DFT results

Task: estimate the r²SCAN+SOC result for B19 VPt (+0.8% uniaxial strain along [010]).
Answer: density of states within about 0.2 eV of the Fermi level 0.963 states/eV per atom, mean Fermi velocity 3.095 10⁵ m/s, energy relative to the unstrained cell 1.303 meV/atom and uniaxial stress, positive in tension 3.761 GPa